Formula & Symmetry & System & Method & Volume [Å³/atom] \\
\hline
PdAu & I4_1/amd, tetragonal & - & DFT (PBEsol) & 16 \\
BiScO2I2 & P4mm, tetragonal & - & SevenNet-l3i5+D3(BJ) (machine-learned potential) & 23 \\
TlCdRhCl6 & P312 & +1% biaxial strain in the (10-10) plane & r2SCAN meta-GGA & 29 \\
Ni5Hf & Cmmm, orthorhombic & -1.5% isotropic strain within the (100) plane & PET-OMAD-S (machine-learned potential) & 12 \\